Simulation summary

formula; system; functional; remark; harmonic vibrational wavenumber ν̃ [cm-1]; harmonic band position after H → D exchange [cm-1]
alpha-cristobalite SiO2 (101) surface carrying 4.9 × 10¹⁴ single silanols/cm²; "band of the O-C stretch of CH3 bonded to O (the 3rd highest in wavenumber of 3 such; one mode per cell) at the reacting site before the step O-Hf(OMe)3* → O-HfH(OMe)2* + H2C=O (earlier: Hf(OMe)4 monomer binds at O-H and loses OMe as MeOH), 1.6 nm² cell"; r2SCAN+rVV10; such values missed their lab check in r2SCAN+rVV10; 1066; 1047